Calculated properties

pristine Ru(0001), reaction [C2F3O2]* + Ru(tmm)(CO)3 → [C2F3O2]Ru(tmm)(CO)2* + CO (Ru(tmm)(CO)3 = tricarbonyl(trimethylenemethane)ruthenium) at a full inhibitor layer of CF3COOH (bound by CF3COOH → C2O2F3* + ½ H2; 6.3 per nm²), 1.57 nm² cell / r2SCAN+rVV10 (remark: not checked against measurements) / reaction energy (from the separated reactants to the adsorbed products): 2.24 eV / reaction energy (from the separated reactants to the separated products): 2.38 eV
*NHN → *N2 + *H over Rh(111) / optB88-vdW//rev-vdW-DF2 (remark: not checked against measurements) / reaction energy (each species adsorbed separately): -1.07 eV
reaction Al(N(CH3)2)(CH3)* → Al(N(CH3)2)* + CH3* on Mo(321) / rev-vdW-DF2 (remark: this method puts whole depositions too far uphill) / reaction energy (each species adsorbed separately): -0.71 eV
a-SiO2 slab with 4.1 surface OH per nm², reaction MeSH → SMe* + H* (by S-H scission, opening one of the surface's Si-O bonds; MeSH = methanethiol), 1.45 nm² cell / ωB97M-V//r2SCAN+rVV10 with a CCSD(T) cluster correction (remark: not checked against measurements; one patch of a glass that a learned potential made; the slab has a lower form) / reaction energy (from the separated reactants to the adsorbed products): 0.21 eV